DFT results

Task: estimate the r²SCAN result for the strontium iridium arsenide SrIrAs2 (R-3m).
Answer: plasma frequency 3.68 eV, rms Fermi velocity 5.20 ×10⁵ m/s, resistivity times mean free path 20.0 ×10⁻¹⁶ Ω m², lowest plasma frequency 2.69 eV, highest plasma frequency 4.09 eV and resistivity times mean free path along best axis 16.5 ×10⁻¹⁶ Ω m²